Calculated properties

compound; system; method; remark; result
bare TiN(100) surface; ordered monolayer of the alkyne C20H38 (R-C≡CH → RCC* + ½ H2, R = octadecyl), Γ = 3.74 molecules nm⁻², 1/cell; optB88-vdW on rev-vdW-DF2 geometries; "not checked against measurements; noisy by about 0.05 eV"; bare-surface work function Φ0 3.21 eV
the reaction NiCp(NO)* → Ni(NO)* + (Cp)* on Si-terminated NiSi2(111) precovered with 7.8 Cl per nm²; 1.15 nm² cell; r2SCAN+rVV10//rev-vdW-DF2; "the same calculation in rev-vdW-DF2 missed its lab check on clean surfaces' barriers; the surface itself rearranges; the layer rearranges into a higher form than its reference, and a lower one may exist; any barrier to entering the layer is left out; only an estimate, as no saddle converged"; ETS relative to the gas-phase reactant 0.84 eV
boron- and gadolinium-codoped wurtzite AlN, with 8.33% and 8.33% of cation sites occupied, respectively; zero stress, one Al40B4Gd4N48 SQS supercell, coherent switching path through the planar layered-hexagonal structure; r2SCAN+rVV10; not checked against measurements; "polarization reversal barrier 288.7 meV per formula unit; reaction energy of polarization switching, E_final − E_initial, without dopant rearrangement -6.9 meV per formula unit"
GaN; Li_Ga–H_i, charge +1, spin 1, about Cs symmetry, nucleus: N with 3 Ga at 1.95 to 1.99 Å and 1 Li at 2.05 Å, with the most spin, mean of 2 alike; r2SCAN on HSE06 geometries; in a test radical the isotropic part was over 25% off the all-electron value; "isotropic ¹⁴N hfcc 18.4 MHz; ¹⁴N dipolar HFCC A_dip (A∥ = A_iso + 2A_dip) 13.5 MHz"
diffusion of Si along the Σ11 (113)[1-10] symmetric tilt GB in fcc Ir; -; RPBE; the same calculation in r2SCAN missed its lab check; "Ea along [1-10], with any defect formation energy included 2.50 eV; Ea along [33-2], with any defect formation energy included 2.97 eV; activation energy difference relative to bulk diffusion, along the easiest direction -0.48 eV; activation energy of the triple product sδD_gb minus that of bulk diffusion (easiest direction) -1.00 eV"
cleavage of the Si–N bond of the silicon nitride cluster model Si(OH)3-NH2 by HF in aqueous solution; 1 M etchant, 4 more waters treated explicitly, associative channel; PBE0-D3(BJ)/SMD//B3LYP-D4; "this method missed its lab check; ωB97M-V's Si-N barriers are far below those from measured etch rates"; "Gibbs free energy barrier at 25 °C (largest rise from the reactants or any preceding minimum) 19.5 kJ mol⁻¹; log10(k_Eyring/s⁻¹) per bond at 25 °C with 1 mol/L etchant 9.4"
amorphous oxide with a metal composition of In:Ga:Zn = 1:2:1; "O atom (bonded to 2 In and 1 Ga; 3.80 Å from the defect) at an O vacancy with one H 3.9 Å away (charge -1; as H on metal; the missing O was bonded to 1 In, 2 Ga and 1 Zn; the metals nearest to the vacant site are Ga at 1.8 Å, In at 2.0 Å, In at 2.2 Å, Zn at 2.5 Å and In at 3.2 Å)"; DFT-r2SCAN; "not checked against measurements; a learned potential made the glass; the structure isn't a minimum in HSE06; metals trap two of the electrons, and in HSE06 such forms are almost never as stable as charge +1; without the cell's charged background, about 0.2 eV higher per unit of positive charge; with the core hole its sign may differ"; "initial-state O 1s core-level binding energy shift relative to the O average in the defect-free film -0.34 eV; initial-state O 1s core-level binding energy shift relative to the same atom in the defect-free structure -0.05 eV"
amorphous oxide with a metal composition of In:Ga:Zn = 2:1:3; "H atom (neighbours In at 1.84 Å (which has 4 O), Ga at 1.89 Å (5 O); nearest O at 2.50 and 2.64 Å) at interstitial H (charge -1; as H on metal; nearest metals In at 1.8 Å, Ga at 1.9 Å, Zn at 2.5 Å, Zn at 3.2 Å and In at 3.3 Å)"; HSE06 on r2SCAN geometries; "such values missed their lab check, which had only other elements; a learned potential made the glass; usually not the lowest form at this charge; includes a lasting rearrangement of the glass"; "²H quadrupole coupling constant C_Q 0.057 MHz; EFG tensor asymmetry 0.24"
hydroxylated α-Al2O3(0001) with 15.3 bridging OH/nm²; reaction O-H* + SiH2Cl2 → O-SiH2Cl* + HCl (first ligand exchange), cell cross-section 1.37 nm² parallel to the surface; ωB97M-V//r2SCAN+rVV10; "r2SCAN+rVV10 missed its lab check on barriers; the path ends above the lowest product, and the step's own rise may be far lower"; overall reaction barrier, maximum energy rise from any state to a subsequent state, including product desorption 0.60 eV
gaseous Zr(MeCp)Me; name: methyl(methylcyclopentadienyl)zirconium; binary-encounter-Bethe (BEB) theory on G0W0 levels//ωB97X-D3(BJ); not checked against measurements; "Maxwell-averaged electron ionisation rate coefficient ⟨σv⟩ at Te = 2 eV 2.9e-15 m³/s; Maxwell-averaged electron ionisation rate coefficient ⟨σv⟩ at Te = 3 eV 1.3e-14 m³/s; Maxwell-averaged electron ionisation rate coefficient ⟨σv⟩ at Te = 5 eV 5.6e-14 m³/s; Maxwell-averaged electron ionisation rate coefficient ⟨σv⟩ at Te = 10 eV 2.2e-13 m³/s"
α-cristobalite SiO2(101) with 4.9 single silanols per nm²; band of the symmetric C-H stretch of CH3 bonded to Si (3 modes per cell) at the reacting site before the step O-SiMe3* + InMe3 → O-InMe2* + SiMe4 (earlier: SiMe3(NMe2) binds at O-H and loses NMe2 as HNMe2), 1.6 nm² cell; DFT-PBEsol; such values missed their lab check in r2SCAN+rVV10; intensity-weighted mean harmonic frequency 2945 cm^-1
single N atom with free-standing graphene containing one Stone-Wales defect; -; r2SCAN+rVV10; "barely checked against measurements; bonds of the sheet break open; new bonds form within the sheet"; "adsorption energy referenced to ½ N2, at the deepest site 1.26 eV; deepest-site energy with respect to the adsorbed atom on the undefected layer -3.06 eV"
isolated slab with 6 metal-atom layers built from bulk P21/c Hf0.5Zr0.5O2 in the (-111) orientation; Hf and Zr in alternate planes, with 2 H2O taken up on each face, doped with 2 N for O and 1 O vacancy per 44 Å² cell, dopants in the outermost cation layer at the face with the higher vacuum level before doping; r2SCAN+rVV10; not checked against measurements; "mean number of cations bound to NH2 2; mean bond length of NH2 2.315 Å; mean Bader charge of NH2 -0.64 e; shortest N–N distance 3.62 angstrom; nearest oxygen vacancy–nitrogen distance 3.38 angstrom; bond-vector change averaged over bonds far from the dopants 0.00 angstrom"
amorphous In-Ga-Zn oxide (In:Ga:Zn = 10:1:1); "In atom (bonded to 5 O and 1 H; to 6 O without the defect; 2.30 Å from the defect) at an O vacancy holding one H (charge +1; as H on metal; the missing O was bonded to 3 In and 1 Ga; nearest metals Ga at 1.9 Å, In at 2.3 Å, In at 2.5 Å, In at 2.8 Å and In at 3.5 Å)"; DFT-r2SCAN; "such values missed their lab check, which had only other elements; a learned potential made the glass"; "¹¹⁵In NMR quadrupolar coupling parameter C_Q -372 MHz; EFG tensor asymmetry 0.55"
reaction Rh(CH2CHCHCH2)(Cp)* → Rh(cyclo[CCHCHCHCH])(CH2CHCHCH2)* + H* on Rh(211) precovered with 7.3 CO per nm²; 1.78 nm² of surface per periodic cell; RPBE//rev-vdW-DF2; it binds differently on the clean surface; transition-state destabilization relative to the clean surface, both energies referenced to the gas (positive = less stable) 2.24 eV
parallel bilayer of H-WTe2 on ZrS2 in AbC AbA stacking; stacking listed bottom to top, anions in uppercase, layers strained to a common in-plane lattice constant; HSE06-D3(BJ) on r2SCAN+rVV10 geometries; "not checked against measurements; rough, as the gap is nearly or fully closed"; dipole potential step (upper vacuum relative to lower vacuum) 188.9 mV
Si(OCH3)4···HCOOH precursor complex on the gas-phase protolysis pathway to Si(OCH3)3(OCHO) + CH3OH; S = 0; ωB97X-D3(BJ); -; "silicon–oxygen distance for the bond that the reaction cleaves 1.65 angstrom; Si-O Mayer bond order (bond broken by the reaction) 1.08; hydrogen–oxygen distance for the bond that the reaction cleaves 1.00 angstrom; H-O Mayer bond order (bond broken by the reaction) 0.91; Si-O bond distance (bond that forms during the reaction) 3.79 angstrom; Si-O MBO (bond formed on reaction) 0.00"
GaAs(100)-(2×2), ending in As dimers with one H each; "Si atom (in C5H16NSi, which has no bond to the surface; bonded to 3 C and N) of reacted SiMe3(NMe2) (turned into C5H16NSi (with H from the slab, with no bond to the surface)), adsorbate coverage of 0.78 per nm²"; HSE06 ΔSCF on r2SCAN+rVV10 geometries; "its lab check passed, but had no case like this; other products may be lower"; binding energy Eb of the silicon 2p3/2 level with respect to the vacuum level of the surface without adsorbates (calibrated to one measured line) 107.14 eV
amorphous Ga-Zn-O with Ga:Zn = 1:1; "O atom (bonded to 1 Ga and 3 Zn; 3.17 Å from the defect) at interstitial H (charge -1; as a hydroxyl; nearest metals Zn at 2.2 Å, Zn at 2.3 Å, Zn at 2.4 Å, Zn at 2.5 Å and Zn at 2.8 Å)"; LAK on r2SCAN geometries; "such values missed their lab check; a learned potential made the glass; metals trap two of the electrons; includes a lasting rearrangement of the glass"; C_Q (e²qQ/h) of ¹⁷O -4.43 MHz
low-density a-InGaZnO4 (ρ = 5.53 g/cm³); O atom (neighbours In at 2.15 Å (which has 5 O), In at 2.21 Å (5 O), In at 2.28 Å (5 O), In at 2.28 Å (5 O)), no defects, quench #8, broadening = 1 eV, energy calibrated to expt. ZnO peak; r2SCAN with half a core hole; "not checked against measurements; a learned potential made the glass"; "maximum cross-section σ_max of the 1st of 4 O K-edge absorption peaks 0.96 Mb; oxygen K-edge photoabsorption cross section at peak 2 of 4 0.99 Mb; absolute height of the 3rd of 4 oxygen K-edge absorption peaks 0.99 Mb; O K-edge absorption cross section at the 4th of 4 peaks 0.55 Mb"
CH2NH(ads) → CHNH(ads) + H(ads) on RuAl(110) with mixed Al/Ru termination; -; r2SCAN+rVV10//rev-vdW-DF2; "the same calculation in rev-vdW-DF2 missed its lab check; the slab's lower magnetic state isn't used"; "energy barrier for the surface reaction from the adsorbed initial state 0.03 eV; ETS relative to the gas-phase reactant -2.16 eV"
Ge; point defect Pt_Ge, at the measured lattice, charge +1, spin 1/2, about C3v symmetry, nucleus: Ge with 4 Ge at 2.45 to 2.46 Å, 6.21 Å from the atom with the most spin, mean of 3 alike; DFT-HSE06; sensitive to the k-mesh; "N↑ − N↓ in the atom's Voronoi cell 0.018 electrons; atomic s spin population ρs (PAW sphere) 0.003 electrons; p-orbital spin population in the atom's PAW sphere 0.008 electrons"
gas-phase protolysis MoO2(acac)2 + HI → MoO2(acac)I + Hacac; Hacac: acetylacetone (enol), acac: acetylacetonate; PBE0-D3(BJ)//ωB97X-D3(BJ); the same calculation in ωB97M-V missed its lab check on transition metals' reaction enthalpies; 298 K reaction enthalpy 3.2 kJ mol⁻¹
amorphous In-Ga-O with In:Ga = 3:1; "H atom (neighbours In at 1.86 Å (which has 4 O), In at 2.14 Å (5 O); nearest O at 2.56 and 2.70 Å) at an O vacancy with one H 2.6 Å away (charge 0; as H on metal; the missing O was bonded to 2 In and 1 Ga; the metals nearest to the vacant site are Ga at 1.9 Å, In at 2.3 Å, In at 2.3 Å, Ga at 3.0 Å and In at 3.4 Å)"; LAK on r2SCAN geometries; "a learned potential made the glass; this form is never the stable one in HSE06"; s contribution to the local spin moment in the PAW sphere 0.022 electrons